harmonic transition-state theory on rev-vdW-DF2 run on the reaction CHCHCCH* → CHCCHC* + H* on Ir(211) (remark: this method missed its lab check on barriers) finished: lg(k_fwd/s⁻¹) at 200 °C = 7.3, lg(k_fwd/s⁻¹) at 300 °C = 8.4, lg(k_fwd/s⁻¹) at 400 °C = 9.2, log10 of the backward rate constant in site⁻¹ s⁻¹ at 300 °C and unit coverages = 6.8
harmonic transition-state theory on optB88-vdW//rev-vdW-DF2 run on reaction Cu(hfac)2* → Cu(hfac)* + hfac* on Al-terminated θ-CuAl2(001), hfac: hexafluoroacetylacetonate (remark: the same calculation in rev-vdW-DF2 missed its lab check on barriers; it probably has a faster way to split) finished: lg(k_fwd/s⁻¹) at 200 °C = 9.2, lg(k_fwd/s⁻¹) at 300 °C = 9.7, lg(k_fwd/s⁻¹) at 400 °C = 10.1, log10 γ at 300 °C, γ = reaction probability per gas-surface collision = 0.0
harmonic transition-state theory on optB88-vdW//rev-vdW-DF2 run on the reaction Ti(NH)Br2* + H* → Ti(NH)Br* + HBr* on N/Ti-terminated TiN(100) (remark: the same calculation in rev-vdW-DF2 missed its lab check on barriers; freeing the products takes more than this barrier; only an estimate, as no saddle converged; a reactant or product has no intact minimum) finished: log10 k_fwd (s⁻¹ per site, unit coverages) at 200 °C = -12.4, log10 k_fwd (s⁻¹ per site, unit coverages) at 300 °C = -8.0, log10 k_fwd (s⁻¹ per site, unit coverages) at 400 °C = -4.8
harmonic transition-state theory on r2SCAN+rVV10//rev-vdW-DF2 run on CH₃OH* dissociation to CH₂OH* + H* at the (110) surface of tungsten (remark: the same calculation in rev-vdW-DF2 missed its lab check on barriers) finished: lg(k_fwd/s⁻¹) at 200 °C = 5.8, lg(k_fwd/s⁻¹) at 300 °C = 6.9, lg(k_fwd/s⁻¹) at 400 °C = 7.6, log10 of the backward rate constant in site⁻¹ s⁻¹ at 300 °C and unit coverages = -0.4, log10 γ at 300 °C, γ = reaction probability per gas-surface collision = -0.6
harmonic transition-state theory on optB88-vdW//rev-vdW-DF2 run on the reaction Ru(dmpd)* + O* → Ru* + CH3C(CH2)CHC(CH2)(CH3)O* on Ru(10-15), dmpd: 2,4-dimethylpentadienyl (remark: the same calculation in rev-vdW-DF2 missed its lab check on barriers; a much lower path may exist; an earlier saddle may be higher) finished: log10 k_fwd (s⁻¹ per site, unit coverages) at 200 °C = -10.7, log10 k_fwd (s⁻¹ per site, unit coverages) at 300 °C = -6.6, log10 k_fwd (s⁻¹ per site, unit coverages) at 400 °C = -3.8, log10 of the backward rate constant in site⁻¹ s⁻¹ at 300 °C and unit coverages = 7.8
harmonic transition-state theory on rev-vdW-DF2 run on elementary step SiCl₃N(CH₃)₂* → N(CH₃)₂* + SiCl₃* on NiSi(111) with mixed Ni/Si termination (remark: this method missed its lab check on barriers; only an estimate, as no saddle converged; further bonds break past the saddle) finished: lg(k_fwd/s⁻¹) at 200 °C = 3.9, lg(k_fwd/s⁻¹) at 300 °C = 5.5, lg(k_fwd/s⁻¹) at 400 °C = 6.7, log10 of the backward rate constant in site⁻¹ s⁻¹ at 300 °C and unit coverages = -5.8, log10 γ at 300 °C, γ = reaction probability per gas-surface collision = -7.2
harmonic transition-state theory on RPBE//rev-vdW-DF2 run on the reaction Mo(PF3)5* → Mo(PF3)4* + PF3* on Si-terminated hexagonal MoSi2(10-11) finished: lg(k_fwd/s⁻¹) at 200 °C = 7.0, lg(k_fwd/s⁻¹) at 300 °C = 8.2, lg(k_fwd/s⁻¹) at 400 °C = 9.0, log10 of the backward rate constant in site⁻¹ s⁻¹ at 300 °C and unit coverages = 4.8
harmonic transition-state theory on RPBE//rev-vdW-DF2 run on C₂H₆* ⟶ C₂H₅* + H* at the Si-terminated (011) facet of RhSi (MnP structure type, lattice constants b < a < c) (remark: the reactant is unbound in this method, so this means little) finished: lg(k_fwd/s⁻¹) at 200 °C = -1.7, lg(k_fwd/s⁻¹) at 300 °C = 0.6, lg(k_fwd/s⁻¹) at 400 °C = 2.2
harmonic transition-state theory on optB88-vdW//rev-vdW-DF2 run on CHNC(CH₃)NC* dissociation to CNC(CH₃)NC* + H* at the (111) surface of nickel (remark: the same calculation in rev-vdW-DF2 missed its lab check on barriers) finished: lg(k_fwd/s⁻¹) at 200 °C = 12.5, lg(k_fwd/s⁻¹) at 300 °C = 12.8, lg(k_fwd/s⁻¹) at 400 °C = 12.9, log10 of the backward rate constant in site⁻¹ s⁻¹ at 300 °C and unit coverages = 5.2
harmonic transition-state theory on RPBE//rev-vdW-DF2 run on the reaction TiCl4* → TiCl3* + Cl* on Si-terminated C54-TiSi2(111) precovered with 8.8 Si per nm², 1.36 nm² cell (remark: may be too fast, as any rise to the separated fragments isn't counted; the reactant is unbound in this method, so this means little) finished: lg(k_fwd/s⁻¹) at 200 °C = 5.6, lg(k_fwd/s⁻¹) at 300 °C = 6.7, lg(k_fwd/s⁻¹) at 400 °C = 7.5
harmonic transition-state theory on r2SCAN+rVV10//rev-vdW-DF2 run on BBr₃* dissociation to BBr₂* + Br* at the (110) surface of molybdenum (remark: the same calculation in rev-vdW-DF2 missed its lab check on barriers; the saddle is mainly another motion than the bond's breaking; a reactant or product has no intact minimum) finished: lg(k_fwd/s⁻¹) at 200 °C = 11.8, lg(k_fwd/s⁻¹) at 300 °C = 11.9, lg(k_fwd/s⁻¹) at 400 °C = 12.0, log10 γ at 300 °C, γ = reaction probability per gas-surface collision = 0.0
harmonic transition-state theory on optB88-vdW//rev-vdW-DF2 run on loss of one Cl atom from adsorbed SiH₂Cl to the surface, forming SiH₂* and Cl*, on Si-terminated Mo₃Si(110) (remark: the same calculation in rev-vdW-DF2 missed its lab check on barriers) finished: lg(k_fwd/s⁻¹) at 200 °C = 10.8, lg(k_fwd/s⁻¹) at 300 °C = 11.0, lg(k_fwd/s⁻¹) at 400 °C = 11.2, log10 of the backward rate constant in site⁻¹ s⁻¹ at 300 °C and unit coverages = 10.6
harmonic transition-state theory on optB88-vdW//rev-vdW-DF2 run on elementary step Ni(CH₃)Cl* → NiCl* + CH₃* on NiAl(110) with mixed Al/Ni termination (remark: the same calculation in rev-vdW-DF2 missed its lab check on barriers) finished: lg(k_fwd/s⁻¹) at 200 °C = 6.0, lg(k_fwd/s⁻¹) at 300 °C = 7.1, lg(k_fwd/s⁻¹) at 400 °C = 7.9, log10 of the backward rate constant in site⁻¹ s⁻¹ at 300 °C and unit coverages = 11.1
harmonic transition-state theory on rev-vdW-DF2 run on the reaction SiI3N(C(CH3)(NCH3))(CH3)* → Me-amd* + SiI3* on Si-terminated NiSi2(111), Me-amd: N,N'-dimethylacetamidinate (remark: this method missed its lab check on barriers; a lower, chelated state may have been missed; only an estimate, as no saddle converged) finished: lg(k_fwd/s⁻¹) at 200 °C = 13.0, lg(k_fwd/s⁻¹) at 300 °C = 13.1, lg(k_fwd/s⁻¹) at 400 °C = 13.1
harmonic transition-state theory on rev-vdW-DF2 run on CH₄* -> CH₃* + H* on PtSi(011) with Si termination, in the b < a < c setting (remark: this method missed its lab check on barriers) finished: lg(k_fwd/s⁻¹) at 200 °C = -1.3, lg(k_fwd/s⁻¹) at 300 °C = 0.7, lg(k_fwd/s⁻¹) at 400 °C = 2.2, log10 of the backward rate constant in site⁻¹ s⁻¹ at 300 °C and unit coverages = -6.7, log10 γ at 300 °C, γ = reaction probability per gas-surface collision = -10.9
harmonic transition-state theory on optB88-vdW//rev-vdW-DF2 run on Al(CH₃)₂ClF* dissociation to Al(CH₃)ClF* + CH₃* on Al₃Ti(110)-Al (remark: the same calculation in rev-vdW-DF2 missed its lab check on barriers) finished: lg(k_fwd/s⁻¹) at 200 °C = 1.5, lg(k_fwd/s⁻¹) at 300 °C = 3.3, lg(k_fwd/s⁻¹) at 400 °C = 4.5, log10 of the backward rate constant in site⁻¹ s⁻¹ at 300 °C and unit coverages = 3.0
harmonic transition-state theory on optB88-vdW//rev-vdW-DF2 run on loss of one H atom from adsorbed CH₃CHC to the surface, forming CH₂CHC* and H*, on Al-terminated Al₃Ta(110) (remark: the same calculation in rev-vdW-DF2 missed its lab check on barriers) finished: lg(k_fwd/s⁻¹) at 200 °C = 0.7, lg(k_fwd/s⁻¹) at 300 °C = 2.9, lg(k_fwd/s⁻¹) at 400 °C = 4.4, log10 of the backward rate constant in site⁻¹ s⁻¹ at 300 °C and unit coverages = 7.6
harmonic transition-state theory on rev-vdW-DF2 run on elementary step cyclo[C(CH₂CH₃)CH₂CH₂CH₂CH₂]_ads → cyclo[C(CH₂CH₃)CH₂CH₂CH₂CH]_ads + H_ads at the Al-terminated RuAl(100) surface (remark: this method missed its lab check on barriers) finished: lg(k_fwd/s⁻¹) at 200 °C = 2.9, lg(k_fwd/s⁻¹) at 300 °C = 4.8, lg(k_fwd/s⁻¹) at 400 °C = 6.1, log10 of the backward rate constant in site⁻¹ s⁻¹ at 300 °C and unit coverages = 5.4
harmonic transition-state theory on rev-vdW-DF2 run on the reaction SiICH3* → SiCH3* + I* on Si-terminated NbSi2(10-12) (remark: this method missed its lab check on barriers) finished: lg(k_fwd/s⁻¹) at 200 °C = 12.5, lg(k_fwd/s⁻¹) at 300 °C = 12.5, lg(k_fwd/s⁻¹) at 400 °C = 12.5, log10 of the backward rate constant in site⁻¹ s⁻¹ at 300 °C and unit coverages = 4.1
harmonic transition-state theory on RPBE//rev-vdW-DF2 run on CF₂C(O)CC(CF₃)O* → CC(CF₃)O* + CF₂CO* on Rh(211) finished: lg(k_fwd/s⁻¹) at 200 °C = 2.2, lg(k_fwd/s⁻¹) at 300 °C = 4.1, lg(k_fwd/s⁻¹) at 400 °C = 5.5, log10 of the backward rate constant in site⁻¹ s⁻¹ at 300 °C and unit coverages = -0.8
harmonic transition-state theory on r2SCAN+rVV10//rev-vdW-DF2 run on the reaction star-C4* → CCC* + C* on Al/Co-terminated CoAl(110), star-C4: three bare carbon atoms around a fourth (remark: the same calculation in rev-vdW-DF2 missed its lab check on barriers; the energy of spin polarization is rev-vdW-DF2's; the program warned about an electronic state; the slab's lower magnetic state isn't used) finished: lg(k_fwd/s⁻¹) at 200 °C = 7.1, lg(k_fwd/s⁻¹) at 300 °C = 8.2, lg(k_fwd/s⁻¹) at 400 °C = 9.0, log10 of the backward rate constant in site⁻¹ s⁻¹ at 300 °C and unit coverages = -3.8
harmonic transition-state theory on r2SCAN+rVV10//rev-vdW-DF2 run on *SiH₃N(C(CH₃)(NCH₃))(CH₃) dissociation to *Me-amd + *SiH₃ on the Ni termination of δ-Ni₂Si(100) (unit cell with b < a < c), Me-amd: N,N'-dimethylacetamidinate (remark: the same calculation in rev-vdW-DF2 missed its lab check on barriers; it probably has a faster way to split; only an estimate, as no saddle converged) finished: lg(k_fwd/s⁻¹) at 200 °C = 3.9, lg(k_fwd/s⁻¹) at 300 °C = 5.5, lg(k_fwd/s⁻¹) at 400 °C = 6.6, log10 of the backward rate constant in site⁻¹ s⁻¹ at 300 °C and unit coverages = 0.8, log10 γ at 300 °C, γ = reaction probability per gas-surface collision = 0.0
harmonic transition-state theory on rev-vdW-DF2 run on reaction (EtCp)* → cyclo[C(CHCH3)CHCHCHCH]* + H* on Al/Ir-terminated IrAl(110) (remark: this method missed its lab check on barriers) finished: lg(k_fwd/s⁻¹) at 200 °C = 11.5, lg(k_fwd/s⁻¹) at 300 °C = 11.7, lg(k_fwd/s⁻¹) at 400 °C = 11.9, log10 of the backward rate constant in site⁻¹ s⁻¹ at 300 °C and unit coverages = 7.0
harmonic transition-state theory on optB88-vdW//rev-vdW-DF2 run on Pt(CH₂CHCH₂)(CH₂CCH₂)* → Pt(CH₂CHCH₂)* + CH₂CCH₂* on Pt(111) (remark: the same calculation in rev-vdW-DF2 missed its lab check on barriers; the saddle has no imaginary mode on a rigid slab) finished: lg(k_fwd/s⁻¹) at 200 °C = 9.0, lg(k_fwd/s⁻¹) at 300 °C = 9.6, lg(k_fwd/s⁻¹) at 400 °C = 10.1, log10 of the backward rate constant in site⁻¹ s⁻¹ at 300 °C and unit coverages = 9.4